## Y₃IrC [#63]
DFT-r2SCAN results
mean atomic volume: 21 A^3/atom

## K₂CdGeO₄ [#121], face: (0 0 1)
r2SCAN, with faces that a learned potential relaxed and DFT didn't results
formation energy of a 5 nm nanoparticle from MLIP-relaxed slabs (no DFT relaxation): -1.577 eV/atom

## (100)-oriented perovskite NdLuO₃ surface
band alignment (HSE06, as a correction to r2SCAN) results
remark: about 0.4 eV less on a face of like energy; 4f levels left out
ΔE_c relative to InP (HSE06): 3.80 eV

## AgSbO3 [Fd-3m], ion: Ag, by: interstitial, directions: 1
r2SCAN (on a learned potential's structures, which DFT didn't relax again where its forces were small, with any size correction from that potential's own relaxations) results
interstitial Ag migration barrier along the lowest-energy path: 0.08 eV

## Heusler Ru2NbGa [Fm-3m]
DFT-r2SCAN results
mean atomic volume: 15 A^3/atom

## KSr₃SbO₆ [#15]
DFT-r2SCAN results
bulk modulus: 78 GPa

## (001)-oriented Cs₂La₄Th₂Ge₅Se₇ surface [#1]
DFT-r2SCAN results
remark: may be polar
surface energy per unit area: 0.5 J/m2

## Co2FeSi [Fm-3m], (110) surface
PET-MAD, on structures that it relaxed and DFT didn't results
remark: on (110), C next to Co and Fe, O to Co, Fe and Si
E_ads(dissociated CO, adjacent fragments, MLIP//MLIP): -1.63 eV